Computed values

[r²SCAN] amorphous indium gallium zinc oxide with an atomic ratio of In:Ga:Zn = 2:3:1, In atom (with a share of the trapped electrons; neighbours O at 2.18, 2.19, 2.23 and 2.24 Å; nearest metal Ga at 2.69 Å; 3.87 Å from the defect) at an O vacancy holding one H (charge -1; as H on metal; the missing O was bonded to 1 In, 1 Ga and 2 Zn; nearest metals Zn at 1.8 Å, Zn at 1.9 Å, Ga at 2.1 Å, In at 2.4 Å and In at 3.4 Å) (remark: such values missed their lab check, which had only other elements; a learned potential made the glass; metals trap two of the electrons, and in HSE06 such forms are almost never as stable as charge +1): C_Q (e²qQ/h) of ¹¹⁵In = -162 MHz, EFG asymmetry parameter η = 0.87
[r²SCAN with semicore states] amorphous indium gallium zinc oxide with an atomic ratio of In:Ga:Zn = 10:1:1, In atom (bonded to 6 O at 2.07 to 2.48 Å), pristine structure from quench run 7 (remark: such values missed their lab check, which had only other elements; a learned potential made the glass): C_Q (e²qQ/h) of ¹¹⁵In = -324 MHz
[r²SCAN] amorphous indium gallium zinc oxide with an atomic ratio of In:Ga:Zn = 3:1:1, In atom (bonded to 5 O and 1 H; to 5 O without the defect; 2.00 Å from the defect) at an O vacancy with one H 3.9 Å away (charge -1; as H on metal; the missing O was bonded to 2 In and 1 Zn; the metals nearest to the vacant site are Ga at 1.1 Å, Zn at 1.8 Å, Zn at 2.0 Å, In at 3.3 Å and Zn at 3.4 Å) (remark: such values missed their lab check, which had only other elements; a learned potential made the glass; it may ionize in a larger cell; metals trap two of the electrons, and in HSE06 such forms are almost never as stable as charge +1; the sign means little, as η is near 1): C_Q (e²qQ/h) of ¹¹⁵In = -133 MHz, EFG asymmetry parameter η = 0.97
[r²SCAN] amorphous ternary oxide containing indium and zinc in a mole ratio of 1 to 2, In atom (bonded to 5 O; 3.26 Å from the defect) at an O vacancy (charge +2; the missing O was bonded to 1 In and 3 Zn; nearest metals Zn at 1.6 Å, Zn at 2.2 Å, Zn at 2.2 Å, In at 3.2 Å and In at 3.3 Å) (remark: such values missed their lab check, which had only other elements; a learned potential made the glass; includes a lasting rearrangement of the glass): C_Q (e²qQ/h) of ¹¹⁵In = 307 MHz, EFG asymmetry parameter η = 0.35
[LAK on r²SCAN geometries] amorphous ternary oxide containing indium and zinc in a mole ratio of 5 to 1, In atom (with a share of the trapped electrons; neighbours O at 2.10, 2.17 and 2.23 Å; nearest metal Zn at 2.71 Å; 3.84 Å from the defect) at interstitial H (charge -1; as a hydroxyl; nearest metals Zn at 2.4 Å, Zn at 2.4 Å, Zn at 2.5 Å, In at 2.5 Å and In at 3.1 Å) (remark: such values missed their lab check, which had only other elements; a learned potential made the glass; metals trap two of the electrons, and in HSE06 such forms are almost never as stable as charge +1; includes a lasting rearrangement of the glass): C_Q (e²qQ/h) of ¹¹⁵In = -339 MHz, EFG asymmetry parameter η = 0.48
[r²SCAN] amorphous ternary oxide containing indium and gallium in a mole ratio of 3 to 1, In atom (bonded to 6 O; 3.90 Å from the defect) at an O vacancy holding one H (charge +1; as H on metal; the missing O was bonded to 3 In and 1 Ga; nearest metals In at 2.1 Å, Ga at 2.2 Å, In at 2.2 Å, In at 2.5 Å and In at 3.4 Å) (remark: such values missed their lab check, which had only other elements; a learned potential made the glass; the sign means little, as η is near 1): C_Q (e²qQ/h) of ¹¹⁵In = -188 MHz, EFG asymmetry parameter η = 0.99
[LAK on r²SCAN geometries] amorphous In-Ga-Zn oxide (In:Ga:Zn = 2:1:2), In atom (bonded to 6 O at 2.06 to 2.41 Å), defect-free, quenched sample 5 (remark: such values missed their lab check, which had only other elements; a learned potential made the glass): C_Q (e²qQ/h) of ¹¹⁵In = 228 MHz
[r²SCAN with semicore states] amorphous In-Ga-Zn oxide (In:Ga:Zn = 1:4:1), In atom (bonded to 6 O at 2.08 to 2.44 Å), defect-free, quenched sample 7 (remark: such values missed their lab check, which had only other elements; a learned potential made the glass; the sign means little, as η is near 1): C_Q (e²qQ/h) of ¹¹⁵In = -291 MHz
[LAK on r²SCAN geometries] amorphous In-Ga-Zn oxide (In:Ga:Zn = 1:2:1), In atom (bonded to 6 O; 2.58 Å from the defect) at interstitial H (charge +1; as a hydroxyl; nearest metals Zn at 2.4 Å, Ga at 2.4 Å, In at 2.6 Å, In at 2.6 Å and In at 2.7 Å) (remark: such values missed their lab check, which had only other elements; a learned potential made the glass): C_Q (e²qQ/h) of ¹¹⁵In = 188 MHz
[HSE06 on r²SCAN geometries] amorphous ternary oxide containing indium and gallium in a mole ratio of 2 to 1, In atom (neighbours O at 2.11, 2.20, 2.38, 2.39, 2.48 and 2.60 Å; H at 1.75 Å; nearest metal In at 3.06 Å; 1.75 Å from the defect) at interstitial H (charge -1; as H on metal; nearest metals In at 1.7 Å, Ga at 2.6 Å, In at 2.8 Å, In at 3.0 Å and In at 3.4 Å) (remark: such values missed their lab check, which had only other elements; a learned potential made the glass; usually not the lowest form at this charge; includes a lasting rearrangement of the glass): C_Q (e²qQ/h) of ¹¹⁵In = -364 MHz, EFG asymmetry parameter η = 0.85
[HSE06 on r²SCAN geometries] amorphous indium gallium zinc oxide with an atomic ratio of In:Ga:Zn = 3:2:1, In atom (bonded to 5 O; 3.92 Å from the defect) at interstitial H (charge -1; as a hydroxyl; nearest metals In at 2.6 Å, Zn at 2.6 Å, In at 2.7 Å, Ga at 2.8 Å and Ga at 3.0 Å) (remark: such values missed their lab check, which had only other elements; a learned potential made the glass; it may ionize in a larger cell; metals trap two of the electrons, and in HSE06 such forms are almost never as stable as charge +1): C_Q (e²qQ/h) of ¹¹⁵In = -308 MHz
[LAK on r²SCAN geometries] amorphous InGaZnO4 quenched at 3 K/ps, In atom (bonded to 5 O at 2.08 to 2.23 Å), pristine structure from quench run 6 (remark: such values missed their lab check, which had only other elements; a learned potential made the glass): C_Q (e²qQ/h) of ¹¹⁵In = -245 MHz
[r²SCAN] amorphous ternary oxide containing indium and gallium in a mole ratio of 1 to 1, In atom (bonded to 4 O; to 5 O without the defect; 2.44 Å from the defect) at an O vacancy (charge 0; the missing O was bonded to 3 In and 1 Ga; nearest metals In at 1.6 Å, In at 2.0 Å, Ga at 2.4 Å, In at 2.4 Å and In at 3.7 Å) (remark: such values missed their lab check, which had only other elements; a learned potential made the glass): C_Q (e²qQ/h) of ¹¹⁵In = 182 MHz, EFG asymmetry parameter η = 0.61
[r²SCAN] amorphous ternary oxide containing indium and zinc in a mole ratio of 2 to 1, In atom (bonded to 5 O; 3.92 Å from the defect) at interstitial H (charge -1; as H on metal; nearest metals In at 1.9 Å, In at 2.0 Å, In at 2.2 Å, In at 3.0 Å and Zn at 3.3 Å) (remark: such values missed their lab check, which had only other elements; a learned potential made the glass; usually not the lowest form at this charge; includes a lasting rearrangement of the glass): C_Q (e²qQ/h) of ¹¹⁵In = 184 MHz, EFG asymmetry parameter η = 0.60
[HSE06 on r²SCAN geometries] non-crystalline In2O3, In atom (bonded to 4 O; to 5 O without the defect; 2.51 Å from the defect) at an O vacancy (charge +2; the missing O was bonded to 4 In; nearest metals In at 2.3 Å, In at 2.5 Å, In at 2.5 Å, In at 2.7 Å and In at 3.7 Å) (remark: such values missed their lab check, which had only other elements; a learned potential made the glass): C_Q (e²qQ/h) of ¹¹⁵In = -198 MHz
[LAK on r²SCAN geometries] amorphous ternary oxide containing indium and gallium in a mole ratio of 1 to 2, In atom (bonded to 6 O; to 5 O without the defect; 3.20 Å from the defect) at an O vacancy (charge +2; the missing O was bonded to 2 In and 1 Ga; nearest metals Ga at 2.0 Å, In at 2.1 Å, In at 2.5 Å, In at 3.0 Å and In at 3.2 Å) (remark: such values missed their lab check, which had only other elements; a learned potential made the glass): C_Q (e²qQ/h) of ¹¹⁵In = 176 MHz